LAK on r2SCAN geometries predicts that a Ga atom (neighbours O at 1.85, 1.86, 1.89 and 2.10 Å; nearest metal Ga at 2.86 Å; 1.85 Å from the defect) with the most spin in its sphere at an O vacancy (charge +1; the missing O was bonded to 1 In, 1 Ga and 2 Zn; nearest metals Ga at 1.8 Å, Zn at 2.0 Å, In at 2.3 Å, Zn at 2.6 Å and Ga at 3.5 Å) in amorphous InGaZnO4 of low density (5.53 g/cm³) (remark: a learned potential made the glass; this form is never the stable one in HSE06) has a s-orbital spin population in the atom's PAW sphere of 0.042 electrons, a p-projected spin density integrated over the atomic PAW sphere of 0.040 electrons and a d-orbital spin population in the atom's PAW sphere of 0.009 electrons.